Calculated properties

According to ωB97M-V//ωB97X-D3(BJ), gaseous Sn(SH)3⁺ (cation of: tris(sulfanyl)tin) has a ground-state spin multiplicity of 1.

At the harmonic transition-state theory on optB88-vdW//rev-vdW-DF2 level, adsorbed NbF₅ + adsorbed Si → adsorbed NbF₄ + adsorbed SiF on Si-terminated NbSi₂(101̄2) (remark: the same calculation in rev-vdW-DF2 missed its lab check on barriers) shows a log10 of the forward rate constant in s⁻¹ (200 °C, per site at unit coverages) of 5.1, a log10 of the forward rate constant in s⁻¹ (300 °C, per site at unit coverages) of 6.5, a log10 of the forward rate constant in s⁻¹ (400 °C, per site at unit coverages) of 7.4 and a log10 of the backward rate constant in s⁻¹ (300 °C, per site at unit coverages) of -2.3.

According to PBEsol + Landauer transport, Si at the symmetric Σ9 (221)[11̄0] tilt GB in Cu (fcc) (occupying Cu lattice sites, 5.21 solutes per nm²) (remark: the same calculation in r2SCAN missed its lab check on pure metals' clean boundaries; may not be converged) has a specific resistance added to the clean boundary's of 0.098 fΩ m², a specific resistance of 0.345 fΩ m², a mean electron reflection probability of 28.2 % and a Landauer conductance per area of 0.8180 ×10¹⁵ S/m².

At the PBE0-D3(BJ)//ωB97X-D3(BJ) level, gaseous FeI(CO)3 (name: tricarbonyliodoiron) (remark: a ground state's spin is unsure) shows an electronic energy of the quartet relative to the doublet of 0.13 eV.